DFT results

compound	space group	case	theory	result	experiment
Al3Mo5	#140	-	PET-MAD-S 1.6 (machine-learned potential)	volume 15.2 Å³ per atom	-
alpha′-gallium(III) sulfide	#9	Na_Ga (site 2 of 2), 1 out of 12	DSH	calculated widest gap near the Fermi level 3.108 eV; calculated gap between filled and empty levels 3.108 eV	undoped Ga2S3 (Cc): band gap = 3.2 eV